Within r2SCAN on r2SCAN+rVV10 geometries, an O atom (in CO2; bonded to C, and to In of the surface) of reacted CO2 (turned into CHO3 (with OH from the slab, on In and Zn)) on amorphous InGaZnO4 surface with OH at an areal density of 6.9 nm⁻² (areal coverage of 0.86 per square nanometer) (remark: one small patch, and a learned potential made the glass; the surface is metastable, as it has a lower form; other products may be lower) is found to have a net Bader charge of the oxygen atom in the ground state of -1.26 e, a QTAIM charge of O in the presence of the core hole, including the hole's charge of -0.71 e and an adsorbate's uptake of Bader electrons in response to core ionisation (overstates the charge transfer) of 0.36. Within rev-vdW-DF2//r2SCAN+rVV10, the reaction OH(surface) + 1/2 F2(g) → F(surface) + 1/2 O2(g) + 1/2 H2(g) on GaN(0001), with OH on three in four of the top Ga atoms and H2O on the rest, after replacing 5.7 OH per nm² by F (1.05 nm² cell) (remark: not checked against measurements; the polar slab has an unscreened field; the starting surface has a lower form) is found to have a cumulative average reaction energy up to this coverage, starting from zero of -0.52 eV. the aqueous cleavage of the Si-N bond of Si(OH)2-NH in the ring Si(OH)2NH(SiH2NH)2 (a cluster model of silicon nitride) by HF with H3O⁺ (explicit solvation by 3 extra waters, 1 molar etchant in preassociated form, associative channel) was studied in r2SCAN-D4/SMD//B3LYP-D4 (remark: this method missed its lab check), where its G_rel of the reactant complex (RC) at 25 °C, with the infinitely separated reactants set to zero equals 2.6 kJ/mol, its activation free energy from the separated reactants to the first transition state (Si–F bond formation) at 25 °C equals 22.7 kJ/mol, its free energy of intermediate 1 (adduct) at 25 °C with respect to the separated reactants equals -18.9 kJ/mol, its ΔG of TS2 vs. separated reactants (H transfer, 25 °C) equals -19.9 kJ/mol, its relative free energy at 25 °C of the adduct formed as the second intermediate, with the sum of the isolated reactants set to zero equals -27.3 kJ/mol and its Gibbs free energy of the product complex relative to the separated reactants at 25 °C equals -82.7 kJ/mol. a free pair of neutral calcium and lutetium atoms (lowest state identified, spin-unrestricted SCF) was studied in scalar-relativistic r2SCAN, where its 2M_S at R = 1.3 Å equals 3, its 2M_S at R = 1.4 Å equals 3, its 2M_S at R = 1.5 Å equals 3, its 2M_S at R = 1.6 Å equals 3, its 2M_S at R = 1.8 Å equals 3 and its 2M_S at R = 2 Å equals 3. the reaction CH3C(C)CHCCH2* → CH3C(C)CH* + CH2C* on Ru(0001) was studied in optB88-vdW//rev-vdW-DF2 (remark: not checked against measurements), where its reaction energy at infinite separation of the adsorbed species equals -0.14 eV. Within RPBE//rev-vdW-DF2, SiOC(CH3)(CHC(CH3)(O))(a) fragmentation to acac(a) + Si(a) on (211)-oriented rhodium (acac: acetylacetonate) (remark: not checked against measurements) is found to have a reaction energy at infinite separation of the adsorbed species of 0.14 eV. Within r2SCAN+rVV10, the reaction O-H* + Hf(NEtMe)4 → O-Hf(NEtMe)3* + HNEtMe (first ligand exchange) on hydroxylated wurtzite ZnO(0001), with 5.6 bridging OH per nm² (1.08 nm² cell) (remark: other bonds change too; the polar slab has an unscreened field) is found to have a ZPE correction to the reaction energy, separated reactants → separated products of 0.10 eV. Within rev-vdW-DF2, Hf(HN(CH3)2)Cp(NH) adsorbed on Hf/N-terminated HfN(100) (remark: the program warned about an electronic state) is found to have a r_max(Hf–C), adsorbate-internal bonds of 2.57 angstrom and a longest C-C bond length in the adsorbate of 1.44 angstrom. The reaction I(g) → I(surface) on initially clean Cu(110) after adsorption of 2.8 I atoms per nm² (0.72 nm² surface cell) was studied in rev-vdW-DF2//r2SCAN+rVV10 (remark: r2SCAN+rVV10 missed its lab check), where its cumulative average reaction energy up to this coverage, starting from zero equals -3.08 eV. the gas-phase reaction cyclo[CH2CH2CH2CH2CH2CH2] → cyclo[CH2CH2CH2CH2CH2CH] + H was studied in rev-vdW-DF2//PBE0-D3(BJ), where its ΔH_rxn at 298 K equals 405.5 kJ/mol. Within HSE06 hybrid DFT, vacancy-compensated Tm-doped Pca2₁ ZrO2, Tm on 12.5% of cation sites and vacancies on 3.12% of O sites (fully relaxed, one Zr28Tm4O62 special quasirandom structure (SQS), single-domain, x_1 along the long axis and x_3 along P, with P referenced to fluorite) (remark: not checked against measurements; the polar phase is strongly distorted) is found to have a second-order elastic constant C11 of 323 GPa, a second-order elastic constant C22 of 391 GPa, a second-order elastic constant C33 of 383 GPa, a second-order elastic constant C23 of 128 GPa, a second-order elastic constant C13 of 93 GPa and a second-order elastic constant C12 of 122 GPa. Phosphorus incorporated on the lithium sublattice in ferroelectric lithium metaniobate in R3c was studied in HSE06 hybrid DFT, where its closest phosphorus–oxygen distance, charge state +4 equals 1.71 angstrom, its P displacement from the ideal lattice site, charge state +4 equals 0.27 angstrom, its closest phosphorus–oxygen distance, charge state +2 equals 1.64 angstrom, its P displacement from the ideal lattice site, charge state +2 equals 0.52 angstrom, its closest phosphorus–oxygen distance, charge state +1 equals 1.64 angstrom and its P displacement from the ideal lattice site, charge state +1 equals 0.53 angstrom. Within r2SCAN+rVV10, polar orthorhombic (Pca21) Hf0.5Zr0.5O2 with Al on 6.25% of the cation sites, Sc on 6.25% of the cation sites and compensating vacancies on 3.12% of the O sites (stress-free, one quasi-random Hf14Zr14Al2Sc2O62 cell, single domain, axis 1 the long one and 3 along the polarization as counted from fluorite) (remark: not checked against measurements; a more distorted form of the stress-free polar phase is lower) is found to have a piezoelectric stress coefficient e33 of -2.03 C/m2, a piezoelectric stress coefficient e31 of -1.94 C/m2, a piezoelectric stress coefficient e32 of -1.98 C/m2, a piezoelectric stress coefficient e15 of -0.41 C/m2 and a piezoelectric stress coefficient e24 of 0.81 C/m2. Within r2SCAN on HSE06 geometries, C on Si's site next to P on Si's site in beta-Si3N4 in P63/m (charge 0, spin 1/2, about C1 symmetry, nucleus: N with 1 P at 1.54 Å and 1 Si at 1.66 Å, 2.51 Å from the atom with the most spin) (remark: in a test radical the isotropic part was over 25% off the all-electron value) is found to have an isotropic ¹⁴N hfcc of 15.8 MHz and a dipolar hyperfine coupling T of ¹⁴N (A∥ = A_iso + 2T) of 1.15 MHz. The reaction [C2H5O]* + Ru(EtCp)2 → EtCp* + [C2H5O]Ru(EtCp) (Ru(EtCp)2 = bis(ethylcyclopentadienyl)ruthenium) at a full inhibitor layer of ethanol (bound by EtOH + OH* → C2H5O* + H2O; 5.9 per nm²), less one molecule per cell, on a-HfO2 slab with 6.7 surface OH per nm² (surface cell area 1.19 nm², p = 10 Pa) was studied in transition-state theory on r2SCAN+rVV10 (remark: not checked against measurements; from a constrained structure, not a true saddle; one patch of a glass that a learned potential made; the final products' energy is unknown; with estimated vibrations), where its log10 of the net turnover frequency in s⁻¹ at 150 °C, neglecting competing reactions equals -56.8, its log10 of the net turnover frequency in s⁻¹ at 250 °C, neglecting competing reactions equals -46.3 and its log10 of the net turnover frequency in s⁻¹ at 350 °C, neglecting competing reactions equals -39.2. The reaction O-H* + AlCl3 → O-AlCl2* + HCl on methylated a-SiO2 slab modeling SiOCH, bearing 2.8 Si-CH3 groups and 1.4 OH groups per nm² (1.45 nm² supercell) was studied in r2SCAN+rVV10 (remark: this method missed its lab check on barriers; a lower path may exist; one patch of a glass that a learned potential made; the slab may have a lower form), where its activation barrier from the adsorbed state equals 0.79 eV and its TS energy relative to separated reactants equals -0.66 eV. One impact of a neutral 6.8 eV Xe atom on bare Pt(111) slab (incident at 30° from the normal, on a line that passes 0.53 Å from Pt at the top and 0.58 Å from Pt 2.3 Å below the top, slab at 0 K, depths below the host's highest atom, negative above it) was studied in r2SCAN molecular dynamics (remark: one trajectory, not a mean), where its potential energy change ΔV at 1.3 fs along the trajectory equals -0.06 eV, its potential energy change ΔV at 24 fs along the trajectory equals -0.11 eV, its potential energy change ΔV at 44.4 fs along the trajectory equals -0.09 eV, its potential energy change ΔV at 65 fs along the trajectory equals 0.24 eV, its potential energy change ΔV at 86.6 fs along the trajectory equals 1.60 eV and its potential energy change ΔV at 107.6 fs along the trajectory equals 4.30 eV. Ga(tBu)3 adsorbed on hydroxylated α-Al2O3(0001), with 15.3 bridging OH per nm² (coverage 0.73 × 10¹⁴ cm⁻², molecular state) was studied in ωB97M-V//r2SCAN+rVV10 (remark: not checked against measurements), where its E_slab+ads − E_slab − E_ads,free equals -1.00 eV. Within r2SCAN+rVV10//rev-vdW-DF2, dissociation of adsorbed CH3O into HCHO* and H* on Si-terminated t-MoSi2(112) (tetragonal) (remark: the same calculation in rev-vdW-DF2 missed its lab check) is found to have a barrier height from the adsorbed reactant to the transition state of 1.88 eV. Within binary-encounter-Bethe (BEB) theory on Hartree-Fock orbitals with an ωB97M-V threshold, gaseous NO (name: nitric oxide) (remark: not checked against measurements) is found to have a maximum of the total ionization cross section σ_ion(E) for electron collisions of 2.72 Å² and an electron impact energy at maximum σ_ion of 102 eV. Within ωB97M-V//ωB97X-D3(BJ), the gas-phase dissociation SiF2(OEt) → SiF(OEt) + F (remark: not checked against measurements) is found to have a BDE(0 K) of 4.29 eV. Within transition-state theory on optB88-vdW//r2SCAN+rVV10, the reaction O-H* + MoO2Cl2 → O-MoO2Cl* + HCl on wurtzite CoO(0001) with 5.7 bridging OH per nm² (a model of cobalt's native oxide) (1.40 nm² cell, gas at 10 Pa) (remark: r2SCAN+rVV10 missed its lab check on sticking probabilities; a lower path may exist; a structure isn't fully relaxed; includes a rearrangement of the surface; other bonds change too; this method nearly closes the oxide's gap) is found to have an Arrhenius activation energy of the surface reaction starting from the adsorbed state at 250 °C of 1.35 eV and a log10 of the forward rate constant from the adsorbed state (s⁻¹) at 250 °C of -1.0. the gas-phase reaction AsH2(OEt) → AsH2 + OEt was studied in ωB97M-V//PBE0-D3(BJ) (remark: not checked against measurements), where its bond dissociation energy at 298 K (as an enthalpy) equals 272.2 kJ/mol, its reaction free energy at 298 K and 1 bar equals 219 kJ/mol, its reaction free energy at 500 K and 1 bar equals 182 kJ/mol and its reaction free energy at 700 K and 1 bar equals 146 kJ/mol. gaseous SiOFBr (name: bromofluorooxosilicon) was studied in ωB97M-V//ωB97X-D3(BJ) (remark: not checked against measurements), where its vertical EA equals 0.47 eV, its EA_adiab equals 1.73 eV and its vertical detachment energy of the anion equals 2.99 eV. Within transition-state theory on rev-vdW-DF2//r2SCAN+rVV10 (no better than guessing on published processes), the initial uptake of RuO4 after the inhibitor benzotriazole (100 Pa; a layer with a one-molecule gap in each cell wherever it stays) on bare Ru(0001) as against amorphous SiO2 with 4.1 × 10¹⁴ OH/cm² (gas-phase precursor at a pressure of 10 Pa) (remark: this method missed its lab check on sticking probabilities; first steps on ideal surfaces, not a film's selectivity; one patch of a glass that a learned potential made; the limits are for a further step that takes 1 s or no time; the slab has a lower form; this approach missed its lab check on selectivity; uptake on Ru(0001) may be too high; uptake on SiO2 is rough) is found to have a lower limit of log10 of the uptake-rate ratio Ru(0001)/SiO2 at 150 °C of 7.8, a lower limit of log10 of the uptake-rate ratio Ru(0001)/SiO2 at 250 °C of 7.0, a lower limit of log10 of the uptake-rate ratio Ru(0001)/SiO2 at 350 °C of 6.4, a maximum log10 ratio of uptake rates, Ru(0001) over SiO2, at 150 °C (upper bound) of 9.9, a maximum log10 ratio of uptake rates, Ru(0001) over SiO2, at 250 °C (upper bound) of 11.1 and a maximum log10 ratio of uptake rates, Ru(0001) over SiO2, at 350 °C (upper bound) of 11.9. the transition state for diffusion of C into the Ru/Si-terminated CsCl-type RuSi(110) surface (C coverage 1.4 atoms/nm², between the most stable surface site and the most stable subsurface site up to 2.15 Å deep) was studied in rev-vdW-DF2, where its lower frequency of the two C modes orthogonal to the reaction coordinate in a rigid host equals 482 cm^-1 and its higher of the two C vibrational frequencies perpendicular to the path (host atoms fixed) equals 768 cm^-1. gaseous IrHF5 was studied in ωB97M-V//PBE0-D3(BJ), where its spin multiplicity of the lowest-energy spin state equals 4. Within r2SCAN on r2SCAN+rVV10 geometries, a Hf atom (in C12H30HfN3; bonded to 3 N, and to Si of the surface) of the adsorbed product of the step Si-H* + Hf(NEt2)4 → Si-Hf(NEt2)3* + HNEt2 on (2×1)-reconstructed Si(100) surface with each dimer atom capped by one H (areal coverage of 0.85 per square nanometer) (remark: the product may have lower forms) is found to have a net Bader charge of the hafnium atom in the ground state of 2.16 e, a QTAIM charge of Hf in the presence of the core hole, including the hole's charge of 2.00 e and an adsorbate's uptake of Bader electrons in response to core ionisation (overstates the charge transfer) of 0.43. aluminium nitride in P63mc (wurtzite phase, tensile loading in the [0001] direction under 8 GPa constant confining pressure, remaining stresses relaxed, stress and strain measured from the hydrostatically compressed state) was studied in r2SCAN meta-GGA, where its smallest Christoffel matrix eigenvalue ρv² over all directions at 17.5% tensile strain equals 35.0 GPa. Within r2SCAN with spin–orbit coupling, LiRh2Ge in Fm-3m (r2SCAN structure) is found to have a v_F (Fermi-surface average) of 8.86 ×10⁵ m/s. the gas-phase electron-impact dissociative ionization e + SF3Br → SF2Br⁺ + F + 2e was studied in ωB97M-V//ωB97X-D3(BJ) (remark: not checked against measurements), where its minimum energy thermochemically required for the reaction at 0 K equals 11.73 eV. Within ωB97M-V//ωB97X-D3(BJ), the gas-phase reaction MoF6 + cyclo[CH2SiH2CH2SiH2] → Mo(CH2SiH2CH2SiH2F)F5 (second reactant: a molecular model of a carbosilane ring of two Si; surface modeled: a low-k organosilicate) is found to have an Eckart tunneling correction factor for the highest transition state at 100 °C of 1, an Eckart tunneling correction factor for the highest transition state at 200 °C of 1, an Eckart tunneling correction factor for the highest transition state at 300 °C of 1 and an Eckart tunneling correction factor for the highest transition state at 400 °C of 1.